ScVIr5P2 [P4/mmm, tetragonal]
functional: GGA-PBEsol
remark: the magnetic order is undecided
largest atomic moment: 0.30 μB
magnetisation: 0.02 T
size of the spin polarisation at Fermi level: 26 %
lead of parallel spins over the best other order: 0.0 meV per magnetic atom

MgPtRh2O6 [Cmmm, orthorhombic]
functional: r²SCAN
net moment: 0.16 μB per atom

La4Sb3 [I-43d, cubic]
functional: r2SCAN+rVV10
density: 6.75 g/cm³
energy above competing phases: -2 meV/atom
cohesive energy: 4.95 eV/atom
states at Fermi level: 1.14 per eV per atom

příbramite (CuSbSe2) [Pnma]
functional: r2SCAN+D4
mean electron mass: 0.49 electron masses

NaPt3B [P6/mmm]
functional: phonons alone in r2SCAN, at 300 K
mean free path of electrons at 300 K in r2SCAN: 18.4 nm

CuGaAl [F-43m, cubic]
functional: r²SCAN
energy above competing phases: -9 meV/atom
states at Fermi level: 0.25 per eV per atom

Na2Au8InAl7 [I222, orthorhombic]
functional: r²SCAN
energy of formation: -0.43 eV per atom

Tl2AsF5 [Fmm2, orthorhombic]
functional: r2SCAN+rVV10
net moment: 0.00 μB per atom

TbNi2As2 [P4/nmm, tetragonal]
functional: r²SCAN
volume: 15.9 Å³ per atom

Pb2InI5 [P3m1]
functional: rev-vdW-DF2
volume: 42.5 Å³ per atom

SrCuScSe3 [Cmcm, orthorhombic]
functional: HSE
theoretical least direct gap: 1.82 eV

Zr2HS3Cl3 [Cm, monoclinic]
functional: r2SCAN+rVV10
energy above competing phases: 50 meV/atom

Si17N21 [C2/m, monoclinic]
functional: r²SCAN
electrons' least distance to the next band, among the states near their edge: 0.00 eV
holes' least distance to the next band, among the states near their edge: 0.50 eV
distance from the electrons' edge to the other spin's: 0.00 eV
distance from the holes' edge to the other spin's: 0.00 eV

ScC (scandium monocarbide) [C2/m, monoclinic]
functional: r²SCAN
density: 3.61 g/cm³
cohesive energy: 6.36 eV/atom
states at Fermi level: 0.297 per eV per atom
measured: ScC (hexagonal): density = 3.577 g/cm³ (X-ray)

PbCl2-type barium bromide chloride [Pnma, orthorhombic]
functional: r²SCAN
energy of formation: -2.78 eV per atom

CsZn2Sb2 [I4/mmm]
functional: r²SCAN
energy of formation: -0.36 eV per atom